Computed values

According to r2SCAN, Sc4SbS2 (space group Cmcm, no. 63) has a Wulff shape elongation of 1.24, an equilibrium crystal shape (ECS) flatness of 1.02, a dominant facet family's share of the equilibrium crystal shape (ECS) area of 57 %, an area-averaged γ of the equilibrium crystal shape (ECS) of 0.91 J m⁻², a formation energy ΔEf for a 5 nm crystallite of -1.426 eV per atom and a degree of sphericity of the equilibrium crystal habit of 0.89.
At the r2SCAN level, Cr3BO6 (space group Pnma, no. 62) shows a Wulff shape elongation of 1.05, an equilibrium crystal shape (ECS) flatness of 1.06, a dominant facet family's share of the equilibrium crystal shape (ECS) area of 44 %, an area-averaged γ of the equilibrium crystal shape (ECS) of 1.664 J m⁻², a formation energy ΔEf for a 5 nm crystallite of -2.339 eV per atom and a degree of sphericity of the equilibrium crystal habit of 0.94.
According to r2SCAN, Ba5SrO6 (space group C2/m, no. 12) has a Wulff shape elongation of 1.004, an equilibrium crystal shape (ECS) flatness of 1, a dominant facet family's share of the equilibrium crystal shape (ECS) area of 67 %, an area-averaged γ of the equilibrium crystal shape (ECS) of 0.41 J m⁻², a formation energy ΔEf for a 5 nm crystallite of -2.705 eV per atom and a degree of sphericity of the equilibrium crystal habit of 0.81.
According to r²SCAN+D4, LaCCl (space group C2/m) has a Wulff shape elongation of 1, an equilibrium crystal shape (ECS) flatness of 6.576, a dominant facet family's share of the equilibrium crystal shape (ECS) area of 73 %, an area-averaged γ of the equilibrium crystal shape (ECS) of 0.19 J m⁻², a formation energy ΔEf for a 5 nm crystallite of -1.479 eV per atom and a degree of sphericity of the equilibrium crystal habit of 0.54.
According to r2SCAN, Y2Zr5Ir3 (space group Cmc2_1, no. 36) has a Wulff shape elongation of 1.01, an equilibrium crystal shape (ECS) flatness of 1.15, a dominant facet family's share of the equilibrium crystal shape (ECS) area of 21 %, an area-averaged γ of the equilibrium crystal shape (ECS) of 1.588 J m⁻², a formation energy ΔEf for a 5 nm crystallite of -0.416 eV per atom and a degree of sphericity of the equilibrium crystal habit of 0.95.
At the r²SCAN+U level, CuTaO3 (space group C2/m, no. 12) shows a Wulff shape elongation of 1.12, an equilibrium crystal shape (ECS) flatness of 1.057, a dominant facet family's share of the equilibrium crystal shape (ECS) area of 34 %, an area-averaged γ of the equilibrium crystal shape (ECS) of 0.78 J m⁻², a formation energy ΔEf for a 5 nm crystallite of -2.293 eV per atom and a degree of sphericity of the equilibrium crystal habit of 0.91.
At the r2SCAN level, HgAs2O6 (space group P-31m, no. 162) shows a Wulff shape elongation of 1, an equilibrium crystal shape (ECS) flatness of 1.13, a dominant facet family's share of the equilibrium crystal shape (ECS) area of 53 %, an area-averaged γ of the equilibrium crystal shape (ECS) of 0.66 J m⁻², a formation energy ΔEf for a 5 nm crystallite of -1.076 eV per atom and a degree of sphericity of the equilibrium crystal habit of 0.93.
According to r2SCAN, La3BiO6 (space group R-3, no. 148) has a Wulff shape elongation of 1, an equilibrium crystal shape (ECS) flatness of 1.138, an area-averaged γ of the equilibrium crystal shape (ECS) of 0.73 J m⁻², a formation energy ΔEf for a 5 nm crystallite of -2.948 eV per atom and a degree of sphericity of the equilibrium crystal habit of 0.94.
At the r2SCAN level, TaMo2O6 (space group P42/mnm) shows a Wulff shape elongation of 1.2, an equilibrium crystal shape (ECS) flatness of 1, a dominant facet family's share of the equilibrium crystal shape (ECS) area of 39 %, an area-averaged γ of the equilibrium crystal shape (ECS) of 1.392 J m⁻², a formation energy ΔEf for a 5 nm crystallite of -2.247 eV per atom and a degree of sphericity of the equilibrium crystal habit of 0.93.
According to r²SCAN+rVV10, Zr2Cu2Ga3 (space group Cmcm) has a Wulff shape elongation of 1.06, an equilibrium crystal shape (ECS) flatness of 1.038, a dominant facet family's share of the equilibrium crystal shape (ECS) area of 29 %, an area-averaged γ of the equilibrium crystal shape (ECS) of 1.94 J m⁻², a formation energy ΔEf for a 5 nm crystallite of -0.274 eV per atom and a degree of sphericity of the equilibrium crystal habit of 0.96.
At the r2SCAN level, perovskite SrIrO3 (space group Pnma) shows a Wulff shape elongation of 1.16, an equilibrium crystal shape (ECS) flatness of 1.063, a dominant facet family's share of the equilibrium crystal shape (ECS) area of 28 %, an area-averaged γ of the equilibrium crystal shape (ECS) of 1.16 J m⁻², a formation energy ΔEf for a 5 nm crystallite of -1.683 eV per atom and a degree of sphericity of the equilibrium crystal habit of 0.95.
At the r2SCAN level, La2SiO5 (lanthanum monosilicate) (space group P2_1/c, no. 14) shows a Wulff shape elongation of 1.1, an equilibrium crystal shape (ECS) flatness of 1.12, a dominant facet family's share of the equilibrium crystal shape (ECS) area of 25 %, an area-averaged γ of the equilibrium crystal shape (ECS) of 0.91 J m⁻², a formation energy ΔEf for a 5 nm crystallite of -3.494 eV per atom and a degree of sphericity of the equilibrium crystal habit of 0.91.
According to r2SCAN, Hf3As2 (space group Pnma, no. 62) has a Wulff shape elongation of 1.07, an equilibrium crystal shape (ECS) flatness of 1.013, a dominant facet family's share of the equilibrium crystal shape (ECS) area of 27 %, an area-averaged γ of the equilibrium crystal shape (ECS) of 1.60 J m⁻², a formation energy ΔEf for a 5 nm crystallite of -0.777 eV per atom and a degree of sphericity of the equilibrium crystal habit of 0.95.
At the r2SCAN level, Sc4TaN5 (space group Immm, no. 71) shows a Wulff shape elongation of 1.01, an equilibrium crystal shape (ECS) flatness of 1.01, an area-averaged γ of the equilibrium crystal shape (ECS) of 1.447 J m⁻², a formation energy ΔEf for a 5 nm crystallite of -1.879 eV per atom and a degree of sphericity of the equilibrium crystal habit of 0.81.
At the r²SCAN+rVV10 level, RuCdIn2 (space group P4_2/mnm, no. 136) shows a Wulff shape elongation of 1, an equilibrium crystal shape (ECS) flatness of 1.004, a dominant facet family's share of the equilibrium crystal shape (ECS) area of 44 %, an area-averaged γ of the equilibrium crystal shape (ECS) of 1.24 J m⁻², a formation energy ΔEf for a 5 nm crystallite of 0.112 eV per atom and a degree of sphericity of the equilibrium crystal habit of 0.96.
According to r2SCAN, ScTi3As2 (space group I4mm, no. 107) has a Wulff shape elongation of 1, an equilibrium crystal shape (ECS) flatness of 1.059, an area-averaged γ of the equilibrium crystal shape (ECS) of 1.49 J m⁻², a formation energy ΔEf for a 5 nm crystallite of -0.813 eV per atom and a degree of sphericity of the equilibrium crystal habit of 0.93.
According to r2SCAN, CsRb2SiF7 (space group P4/mbm, no. 127) has a Wulff shape elongation of 1.61, an equilibrium crystal shape (ECS) flatness of 1, a dominant facet family's share of the equilibrium crystal shape (ECS) area of 49 %, an area-averaged γ of the equilibrium crystal shape (ECS) of 0.27 J m⁻², a formation energy ΔEf for a 5 nm crystallite of -3.294 eV per atom and a degree of sphericity of the equilibrium crystal habit of 0.90.
At the r2SCAN level, Hf2TcOs (space group Fm-3m, no. 225) shows a Wulff shape elongation of 1, an equilibrium crystal shape (ECS) flatness of 1, a dominant facet family's share of the equilibrium crystal shape (ECS) area of 44.6 %, an area-averaged γ of the equilibrium crystal shape (ECS) of 2.80 J m⁻², a formation energy ΔEf for a 5 nm crystallite of -0.304 eV per atom and a degree of sphericity of the equilibrium crystal habit of 0.97.
According to r²SCAN+rVV10, Ga4GeSb2Te (space group I-42m, no. 121) has a Wulff shape elongation of 1.054, an equilibrium crystal shape (ECS) flatness of 1, a dominant facet family's share of the equilibrium crystal shape (ECS) area of 47 %, an area-averaged γ of the equilibrium crystal shape (ECS) of 0.73 J m⁻², a formation energy ΔEf for a 5 nm crystallite of -0.052 eV per atom and a degree of sphericity of the equilibrium crystal habit of 0.94.
According to r²SCAN+rVV10, In2Se (diindium selenide) (space group P-3m1, no. 164) has a Wulff shape elongation of 1.07, an equilibrium crystal shape (ECS) flatness of 1, an area-averaged γ of the equilibrium crystal shape (ECS) of 0.38 J m⁻², a formation energy ΔEf for a 5 nm crystallite of -0.308 eV per atom and a degree of sphericity of the equilibrium crystal habit of 0.96.
At the r2SCAN level, Ta3GaSi (space group Cmmm) shows a Wulff shape elongation of 1.01, an equilibrium crystal shape (ECS) flatness of 1.01, an area-averaged γ of the equilibrium crystal shape (ECS) of 2.465 J m⁻², a formation energy ΔEf for a 5 nm crystallite of -0.212 eV per atom and a degree of sphericity of the equilibrium crystal habit of 0.95.
According to r2SCAN, La4Ti3O12 (space group R-3, no. 148) has a Wulff shape elongation of 1, an equilibrium crystal shape (ECS) flatness of 1.24, a dominant facet family's share of the equilibrium crystal shape (ECS) area of 19 %, an area-averaged γ of the equilibrium crystal shape (ECS) of 1.13 J m⁻², a formation energy ΔEf for a 5 nm crystallite of -3.537 eV per atom and a degree of sphericity of the equilibrium crystal habit of 0.948.
According to r2SCAN, SrPbLa8Si6O26 (space group P3) has a Wulff shape elongation of 1.
At the r²SCAN+rVV10 level, Eu2CdZn (space group P4/mmm, no. 123) shows a Wulff shape elongation of 1, an equilibrium crystal shape (ECS) flatness of 1.01, an area-averaged γ of the equilibrium crystal shape (ECS) of 0.916 J m⁻², a formation energy ΔEf for a 5 nm crystallite of -0.149 eV per atom and a degree of sphericity of the equilibrium crystal habit of 0.95.
According to r²SCAN+rVV10, Mn3CrSe6 (space group R-3, no. 148) has a Wulff shape elongation of 1, an equilibrium crystal shape (ECS) flatness of 1.16, an area-averaged γ of the equilibrium crystal shape (ECS) of 0.62 J m⁻², a formation energy ΔEf for a 5 nm crystallite of -0.665 eV per atom and a degree of sphericity of the equilibrium crystal habit of 0.92.
According to r2SCAN, Co3Ni (space group P63/mmc) has a Wulff shape elongation of 1.001, an equilibrium crystal shape (ECS) flatness of 1, a dominant facet family's share of the equilibrium crystal shape (ECS) area of 41 %, an area-averaged γ of the equilibrium crystal shape (ECS) of 2.52 J m⁻², a formation energy ΔEf for a 5 nm crystallite of 0.190 eV per atom and a degree of sphericity of the equilibrium crystal habit of 0.95.
At the r2SCAN level, Mo3Rh4 (space group Immm) shows a Wulff shape elongation of 1.03, an equilibrium crystal shape (ECS) flatness of 1.05, an area-averaged γ of the equilibrium crystal shape (ECS) of 2.61 J m⁻², a formation energy ΔEf for a 5 nm crystallite of 0.125 eV per atom and a degree of sphericity of the equilibrium crystal habit of 0.94.
According to r2SCAN, laihunite (Fe3Si2O8) has a Wulff shape elongation of 1.29, an equilibrium crystal shape (ECS) flatness of 1.05, a dominant facet family's share of the equilibrium crystal shape (ECS) area of 29 %, an area-averaged γ of the equilibrium crystal shape (ECS) of 0.84 J m⁻², a formation energy ΔEf for a 5 nm crystallite of -2.113 eV per atom and a degree of sphericity of the equilibrium crystal habit of 0.908.
At the r2SCAN level, Hf5GaSn3 (space group P63/mcm) shows a Wulff shape elongation of 1.06, an equilibrium crystal shape (ECS) flatness of 1, a dominant facet family's share of the equilibrium crystal shape (ECS) area of 47.9 %, an area-averaged γ of the equilibrium crystal shape (ECS) of 1.58 J m⁻², a formation energy ΔEf for a 5 nm crystallite of -0.270 eV per atom and a degree of sphericity of the equilibrium crystal habit of 0.94.
At the r²SCAN+rVV10 level, Ca3PdGe3 (space group Cmcm, no. 63) shows a Wulff shape elongation of 1.18, an equilibrium crystal shape (ECS) flatness of 1, a dominant facet family's share of the equilibrium crystal shape (ECS) area of 31 %, an area-averaged γ of the equilibrium crystal shape (ECS) of 1.006 J m⁻², a formation energy ΔEf for a 5 nm crystallite of -0.582 eV per atom and a degree of sphericity of the equilibrium crystal habit of 0.95.
At the r2SCAN level, TcCo5Al2 (space group I4/mmm) shows a Wulff shape elongation of 1.015, an equilibrium crystal shape (ECS) flatness of 1, an area-averaged γ of the equilibrium crystal shape (ECS) of 2.38 J m⁻², a formation energy ΔEf for a 5 nm crystallite of 0.044 eV per atom and a degree of sphericity of the equilibrium crystal habit of 0.95.
According to r2SCAN, YRh2Ge2 (space group I4/mmm, no. 139) has a Wulff shape elongation of 1, an equilibrium crystal shape (ECS) flatness of 1.4, a dominant facet family's share of the equilibrium crystal shape (ECS) area of 40.9 %, an area-averaged γ of the equilibrium crystal shape (ECS) of 1.44 J m⁻², a formation energy ΔEf for a 5 nm crystallite of -0.757 eV per atom and a degree of sphericity of the equilibrium crystal habit of 0.93.